{"compound": "gaseous ScCl3(py)⁺", "system": "doublet, cation of: trichloro(pyridine)scandium", "method": "ωB97X-D3(BJ)", "widest angle at scandium between Sc–Cl and Sc–N bonds [degrees]": 111}